Relaxed structures from a DFT study of SiH3(NMe2) adsorbed on bare tetragonal SrTiO3(001), TiO2-ended

They can include metastable forms and reference structures, such as a clean host or a free molecule. Learned potentials proposed many of the starting structures, and made any amorphous part.

A slab (C2H9NO64SiSr16Ti24), relaxed in r2SCAN+rVV10 with the first 40 atoms held:
117
Lattice="11.0046 0 0 0 11.0046 0 0 0 29" pbc="T T F"
O 1.368 1.44 5.019
O 4.113 1.425 5.011
O 6.871 1.44 5.019
O 9.615 1.425 5.011
O 1.376 4.192 5.007
O 4.133 4.176 5
O 6.878 4.192 5.007
O 9.636 4.176 5
O 1.368 6.943 5.019
O 4.113 6.928 5.011
O 6.871 6.943 5.019
O 9.615 6.928 5.011
O 1.376 9.694 5.007
O 4.133 9.679 5
O 6.878 9.694 5.007
O 9.636 9.679 5
Ti 2.747 2.672 5.094
Ti 8.249 2.672 5.094
Ti 5.495 5.42 5.092
Ti 10.997 5.42 5.092
Ti 2.747 8.175 5.094
Ti 8.249 8.175 5.094
Ti 5.495 10.922 5.092
Ti 10.997 10.922 5.092
Sr -0.001 2.709 6.84
Sr 5.502 2.709 6.84
Sr 2.739 5.46 6.839
Sr 8.241 5.46 6.839
Sr -0.001 8.211 6.84
Sr 5.502 8.211 6.84
Sr 2.739 10.963 6.839
Sr 8.241 10.963 6.839
O 5.492 0.015 6.94
O 10.994 0.015 6.94
O 2.755 2.787 6.94
O 8.258 2.787 6.94
O 5.492 5.518 6.94
O 10.994 5.518 6.94
O 2.755 8.29 6.94
O 8.258 8.29 6.94
O 1.49 1.298 8.867
O 6.987 1.296 8.881
O 4.242 1.525 8.865
O 9.738 1.524 8.886
Ti 2.748 2.675 8.878
Ti 8.252 2.68 8.887
O 6.758 4.041 8.898
O 4.011 4.27 8.905
O 9.505 4.267 8.92
Ti 5.492 5.432 8.885
Ti 10.965 5.44 8.947
O 1.5 6.793 8.887
O 6.986 6.789 8.895
O 4.243 7.023 8.885
O 9.754 7.028 8.853
Ti 2.742 8.167 8.888
O 1.26 9.546 8.917
O 6.76 9.555 8.948
O 4.011 9.78 8.893
O 9.51 9.786 8.906
Ti 5.477 10.93 8.88
Ti 10.976 10.92 8.884
O 1.264 4.049 8.957
Ti 8.262 8.165 8.952
O 0.022 0.064 10.834
O 5.491 5.514 10.846
O 2.795 8.269 10.841
O 5.46 0.069 10.852
O 2.797 2.699 10.853
Sr 5.494 2.742 10.9
O 8.242 2.738 10.852
Sr 10.978 2.704 10.908
Sr 2.724 5.471 10.906
O 10.942 5.602 10.865
Sr 5.472 8.218 10.92
O 8.33 8.202 10.858
Sr 2.696 10.942 10.892
Sr 8.221 10.976 10.912
Sr 8.253 5.5 10.997
Sr 10.955 8.195 10.987
Ti 2.744 2.644 12.679
Ti 8.168 2.721 12.693
O 1.44 4.115 12.733
O 9.692 4.109 12.739
Ti 5.41 5.477 12.684
O 1.431 6.889 12.715
O 6.902 6.918 12.729
Ti 2.669 8.219 12.685
O 9.665 9.647 12.686
O 6.878 9.685 12.748
Ti 5.399 11.001 12.68
Ti 10.921 10.987 12.671
O 1.423 1.39 12.787
O 6.905 1.394 12.794
O 9.663 1.371 12.794
O 4.166 4.132 12.762
O 6.934 4.151 12.788
Ti 0.066 5.302 12.81
O 4.17 6.885 12.801
Ti 8.072 8.322 12.836
O 1.407 9.63 12.759
O 4.169 9.66 12.783
O 4.162 1.404 12.853
O 9.665 6.889 13.107
H 10.96 5.68 14.599
Si 9.768 6.879 14.778
N 8.404 8.218 14.943
H 9.818 9.766 15.161
H 6.88 6.794 15.266
H 8.135 10.283 15.343
H 10.822 7.673 15.466
H 6.364 8.476 15.462
H 9.028 5.867 15.578
C 7.183 7.771 15.635
C 8.847 9.479 15.556
H 8.939 9.363 16.642
H 7.36 7.696 16.714

A slab (C2H9NO64SiSr16Ti24), relaxed in r2SCAN+rVV10 with the first 40 atoms held:
117
Lattice="11.0046 0 0 0 11.0046 0 0 0 29" pbc="T T F"
O 1.368 1.44 5.019
O 4.113 1.425 5.011
O 6.871 1.44 5.019
O 9.615 1.425 5.011
O 1.376 4.192 5.007
O 4.133 4.176 5
O 6.878 4.192 5.007
O 9.636 4.176 5
O 1.368 6.943 5.019
O 4.113 6.928 5.011
O 6.871 6.943 5.019
O 9.615 6.928 5.011
O 1.376 9.694 5.007
O 4.133 9.679 5
O 6.878 9.694 5.007
O 9.636 9.679 5
Ti 2.747 2.672 5.094
Ti 8.249 2.672 5.094
Ti 5.495 5.42 5.092
Ti 10.997 5.42 5.092
Ti 2.747 8.175 5.094
Ti 8.249 8.175 5.094
Ti 5.495 10.922 5.092
Ti 10.997 10.922 5.092
Sr -0.001 2.709 6.84
Sr 5.502 2.709 6.84
Sr 2.739 5.46 6.839
Sr 8.241 5.46 6.839
Sr -0.001 8.211 6.84
Sr 5.502 8.211 6.84
Sr 2.739 10.963 6.839
Sr 8.241 10.963 6.839
O 5.492 0.015 6.94
O 10.994 0.015 6.94
O 2.755 2.787 6.94
O 8.258 2.787 6.94
O 5.492 5.518 6.94
O 10.994 5.518 6.94
O 2.755 8.29 6.94
O 8.258 8.29 6.94
O 1.482 1.291 8.885
O 6.996 1.291 8.894
O 4.245 1.525 8.875
O 9.744 1.52 8.88
Ti 2.757 2.661 8.934
Ti 8.248 2.662 8.893
O 6.759 4.044 8.917
O 1.255 4.054 8.933
O 4.006 4.279 8.91
O 9.512 4.279 8.887
Ti 5.478 5.415 8.893
Ti 10.982 5.425 8.881
O 1.484 6.802 8.89
O 6.995 6.799 8.866
O 4.235 7.028 8.882
O 9.744 7.03 8.874
Ti 2.756 8.182 8.889
Ti 8.254 8.172 8.881
O 1.254 9.546 8.901
O 6.763 9.547 8.935
O 3.999 9.774 8.907
O 9.512 9.774 8.909
Ti 5.472 10.928 8.937
Ti 10.995 10.928 8.889
O 8.308 2.776 10.834
O 5.514 5.587 10.831
O 10.998 0.034 10.851
O 5.457 0.051 10.861
O 2.776 2.719 10.861
Sr 10.968 2.71 10.909
Sr 8.204 5.435 10.894
Sr 2.731 5.474 10.907
O 10.961 5.559 10.853
Sr 0.008 8.232 10.91
Sr 5.488 8.197 10.918
O 8.277 8.223 10.855
O 2.754 8.262 10.852
Sr 8.245 10.96 10.914
Sr 5.462 2.684 10.973
Sr 2.76 10.994 10.998
O 6.905 1.404 12.674
Ti 8.237 2.649 12.689
O 4.135 4.179 12.664
O 6.87 4.164 12.714
Ti 5.477 5.409 12.683
Ti 10.899 5.497 12.683
Ti 2.738 8.156 12.696
Ti 8.241 8.151 12.686
Ti 10.984 10.915 12.694
O 1.359 1.45 12.779
O 9.626 1.418 12.797
Ti 2.554 2.821 12.786
O 1.37 4.202 12.766
O 9.643 4.183 12.785
O 1.377 6.929 12.776
O 4.122 6.915 12.792
O 6.903 6.92 12.794
O 9.652 6.919 12.841
O 4.171 9.644 12.772
O 6.932 9.638 12.77
O 1.394 9.697 12.775
O 9.65 9.66 12.765
Ti 5.563 10.821 12.786
O 4.135 1.408 12.954
H 5.441 0.381 14.589
Si 4.305 1.572 14.618
H 3.112 2.71 14.59
H 7.47 3.079 15.112
H 5.8 4.747 15.148
N 5.414 2.684 15.345
H 7.05 1.362 15.384
H 4.083 4.314 15.397
H 3.439 0.708 15.466
C 6.793 2.384 15.651
C 5.104 4.057 15.67
H 7.009 2.533 16.717
H 5.243 4.259 16.74
